Formula; Symmetry; System; Method; Calculated band gap [eV]
MgSrRb2Sb2; P-4m2; using the Rb2CaMgSb2 cell parameters; r2SCANh; 2.01